1. Fe5Sn2Ge (I4/mmm): PBEsol ΔHf 0.12 eV atom⁻¹
2. Ca₄Ag₃Ge (R-3m, #166), P = 4.5 GPa: PBEsol average DOS within approximately ±0.2 eV of the Fermi level 0.407 states/eV per atom